Calculated properties

a C dangling bond (backed by three Si) near the interface of SiO2 on the polar faces of 4H-SiC (model 2), 0.9 Å into the 4H-SiC from interface 2, the C face, (000-1), of 4H-SiC against SiO2
functional: HSE06 hybrid DFT
remark: one site in one model
net spin magnetic moment in charge state 0: 1 μB
closest-neighbor bond length of the C atom, to Si, charge state 0: 1.837 Å
q_IAO(C), charge state 0: -0.82 e
max. Hirshfeld spin per atom (C, q = 0): 0.61 μB

interstitial hydrogen near the interface between amorphous HfO₂ and monolayer WSe₂, 0.4 Å into the monolayer WSe2 from interface 1, bonded to 1 O at charge +1, bonded to 1 Hf at charge -1
functional: HSE06+D3(BJ)
remark: one site in one model; its depth differs with its charge
net spin magnetic moment in charge state +1: 0.00 μB
closest-neighbor bond length of the H atom, to O, charge state +1: 0.966 Å
q_IAO(H), charge state +1: 0.39 e

O vacancy with 2 N in place of 2 O beside it near the interface of amorphous Al2O3 on bixbyite In2O3(001), in the amorphous Al₂O₃, 0.1 Å away from interface 1
functional: HSE06 hybrid DFT
remark: one site in one model
net spin magnetic moment in charge state +1: 1 μB
max. Hirshfeld spin per atom (N, q = +1): 0.78 μB

H_i near the a-HfO₂/a-In₃GaZn₂O₈ interface, 3.0 Å inside a-In₃GaZn₂O₈ from interface 1, O coordination number 1 (q = +1) and 2 (q = -1)
functional: HSE06 hybrid DFT
remark: one site in one model
net spin magnetic moment in charge state +1: 0.00 μB
closest-neighbor bond length of the H atom, to O, charge state +1: 1.016 Å
q_IAO(H), charge state +1: 0.36 e

one H2O molecule on free-standing monolayer 1H-MoS2 with two S vacancies, one in each face and as close as they can be, dissociated and chemisorbed
functional: HSE06-D3(BJ) on r²SCAN+rVV10 geometries
remark: one such state, which may not be the lowest
magnetic moment from the integrated net spin density: 2 μB
size of the largest atomic moment that opposes the main one (in its PAW sphere): 0.11 μB
size of the largest atomic moment (in its PAW sphere): 0.66 μB
theoretical Γ-point band gap (79-atom sheet supercell): 1.54 eV

As on Ga's site with added H near the interface of Al2O3 on As-terminated In0.5Ga0.5As(001), distance from interface 1 8.3 Å, within In₀.₅Ga₀.₅As, upper (001) face ending in As and adjoining Al₂O₃
functional: HSE06 hybrid DFT
remark: one site in one model
net spin magnetic moment in charge state -1: 0.00 μB

substitutional Bi on the Te site in freestanding 2H-MoTe₂ monolayer
functional: HSE06 hybrid DFT
remark: the spin is unsure; such sites, shapes and spins missed their lab check
total magnetic moment (spin only) in charge state +1: 2 μB

N_2O≡Si dangling bond near the Si(001)/Si₄O₅N₂ interface, in the amorphous Si₄O₅N₂, 1.9 Å away from interface 1
functional: HSE06 hybrid DFT
remark: one site in one model
net spin magnetic moment in charge state -1: 0.00 μB
closest-neighbor bond length of the Si atom, to O, charge state -1: 1.706 Å
q_IAO(Si), charge state -1: 0.73 e